First-principles data

CuP₂Zr (space group P4/nmm, no. 129), at 6 GPa / hybrid DFT (HSE06) / atomic volume 14.4 Å³/atom
ordered LiMg₀.₅Cd₀.₅P (space group P4̄m2, no. 115) / DFT-PBEsol / atomic volume 18.0 Å³/atom
HfO₆SrTe (space group P312, no. 149) / DFT-PBEsol / atomic volume 14.7 Å³/atom
Ag₂Al₄Cu (space group R3m, no. 160), -2% biaxial strain in the (0001) plane / EAM (force field) (remark: doubtful: it relaxed to a cell whose proportions differ from the given one's by over 8%) / atomic volume 15.8 Å³/atom
AgCuPd₈ (space group P4/m, no. 83) / EAM (force field) / atomic volume 14.7 Å³/atom
Pt₃SnTe₈ (space group P2/m, no. 10), -1.5% biaxial strain in the (010) plane / DFT (r2SCAN) / atomic volume 27.3 Å³/atom
AgAlO₄Si (space group I4̄, no. 82) / MACE-MPA-0 (machine-learned potential) / atomic volume 14.3 Å³/atom
C6FI2N3O6 (space group C2), at 1 GPa / r2SCAN+D4 / atomic volume 14.9 Å³/atom
CoNi₃Ru₃ (space group Imm2, no. 44) / PET-OMat-S (machine-learned potential) / atomic volume 12.2 Å³/atom
CuInO₆Sn₂ (space group R3, no. 146), -2% uniaxial strain along [11-20] / vdW-DF-cx / atomic volume 12.6 Å³/atom
ordered Ga₀.₅Al₀.₅Te₀.₁₂₅Se₀.₈₇₅ (space group P3m1, no. 156) / rev-vdW-DF2 / atomic volume 25.7 Å³/atom
Ti3Pt2Ni (space group P21/m) / DFT-PBEsol / atomic volume 14.7 Å³/atom